Crystal  Symmetry  Case  Functional  Surface energy [J/m2]
B1 Se1  R3m, #160  (0001)-oriented surface  r2SCAN+rVV10  0.15